Computed values

Crystal  System  Functional  Remark  Result
slab model of the monoclinic ZrO$_{2}$ (-111) surface (P21/c, free-standing, 5 cation layers)  surface loading of 2 H$_{2}$O for every 44 Å² of each face  PBEsol on r²SCAN+rVV10 geometries  the same calculation in r2SCAN+rVV10 missed its lab check  surface energy σ (mean of both faces, relative to the crystal and free H2O at 0 K) 0.17 J/m^2; adsorption energy per H$_{2}$O relative to the bare film (negative if favorable) -1.266 eV
unsupported (001) nanosheet comprising 6 cationic layers of t-Hf$_{0.5}$Zr$_{0.5}$O$_{2}$ (P42/nmc)  alternating Hf/Zr planes, coverage of 2 O_ads (peroxo) per 26 Å² per side, indexed to a 3.6 × 3.6 × 5.2 Å cell  r²SCAN on r²SCAN+rVV10 geometries  not checked against measurements  surface energy σ (mean of both faces, relative to the crystal and free O2 at 0 K) 1.93 J/m^2; relative energy ΔE taking the bulk m-phase (P21/c) and isolated O$_{2}$ at 0 K as zero 629.0 meV per cation; parent-crystal ΔE vs. bulk monoclinic (P21/c) 113.7 meV per cation; surface peroxide formation energy E$_{f}$ per extra O atom (bare slab reference, O$_{2}$ reservoir, negative if favorable) 0.405 eV; magnitude of the vacuum-level offset between the two faces 0.00 eV